{"compound": "Pt2CuAl", "space_group": "P4/mmm", "system": "Li atom occupying a Pt lattice site, sublattice concentration 1/16", "method": "LDA", "density of states within about 0.4 eV of the Fermi level [states/eV per atom]": 0.215}
{"compound": "MnGaGe", "space_group": "P4/nmm", "system": "In atom occupying a Ge lattice site, sublattice concentration 1/8", "method": "BEEF-vdW", "density of states within about 0.4 eV of the Fermi level [states/eV per atom]": 0.572, "spin polarisation near the Fermi level [%]": 1.25, "largest spin moment on one atom [μB]": 2.495}
{"compound": "AgCu3Au4Sn4", "space_group": "C2/m", "method": "HSE06", "density of states within about 0.4 eV of the Fermi level [states/eV per atom]": 0.256}
{"compound": "GaBi3", "space_group": "Pm-3m", "method": "LDA", "density of states within about 0.4 eV of the Fermi level [states/eV per atom]": 0.544}
{"compound": "Ti3Ni2Si3", "space_group": "Cmcm", "system": "neutral Ni-site vacancy, 48-atom supercell", "method": "vdW-DF2", "density of states within about 0.4 eV of the Fermi level [states/eV per atom]": 0.690}
{"compound": "WGe2", "space_group": "I4/mmm", "system": "Ag substituting for Ge, 1 in 18", "method": "r2SCAN", "density of states within about 0.4 eV of the Fermi level [states/eV per atom]": 0.315}
{"compound": "Cu2GeS3", "space_group": "Imm2", "system": "Rh atom occupying a Ge lattice site, sublattice concentration 1/5", "method": "r2SCAN", "density of states within about 0.4 eV of the Fermi level [states/eV per atom]": 0.226}
{"compound": "Mg3Y2Cu", "space_group": "R-3m", "system": "neutral Mg-on-Cu antisite defect, 24-atom supercell", "method": "PBEsol", "density of states within about 0.4 eV of the Fermi level [states/eV per atom]": 0.989}
{"compound": "TiNb2Al2", "space_group": "P4/mbm", "method": "rev-vdW-DF2", "density of states within about 0.4 eV of the Fermi level [states/eV per atom]": 0.785}
{"compound": "Pt6Pd2B", "space_group": "Fm-3m", "system": "Al atom occupying a Pt lattice site, sublattice concentration 1/24", "method": "PBEsol", "density of states within about 0.4 eV of the Fermi level [states/eV per atom]": 1.074}
{"compound": "Hf5VC2N4", "space_group": "P3m1", "system": "neutral Hf-on-vanadium antisite defect, 48-atom supercell", "method": "r2SCAN+D3(BJ)-ATM", "remark": "doubtful: the cells may differ in a second way, such as a distortion that only some of them made, so their differences needn't come from the stated change", "density of states within about 0.4 eV of the Fermi level [states/eV per atom]": 0.282}
{"compound": "Y3O", "space_group": "P6322", "method": "r2SCAN+SOC", "density of states within about 0.4 eV of the Fermi level [states/eV per atom]": 1.103}
{"compound": "SrCaScAg4Ge3", "space_group": "I212121", "method": "HISS", "density of states within about 0.4 eV of the Fermi level [states/eV per atom]": 0.336}
{"compound": "Ca2Pt4AgGa3", "space_group": "P-4m2", "system": "neutral Ga-site vacancy (8-fold site), 30-atom supercell", "method": "HSE06", "density of states within about 0.4 eV of the Fermi level [states/eV per atom]": 0.279}
{"compound": "Sn8Ge3Si5", "space_group": "Pm", "system": "As substituting for Si (site 3 of 5), 1 in 10", "method": "HSE06", "density of states within about 0.4 eV of the Fermi level [states/eV per atom]": 0.108}
{"compound": "Sc6Cu5Zn", "space_group": "Cmmm", "system": "W atom occupying a Sc lattice site (next to 7 Cu, 6 Sc and 1 Zn), sublattice concentration 1/18", "method": "SOGGA", "density of states within about 0.4 eV of the Fermi level [states/eV per atom]": 0.907}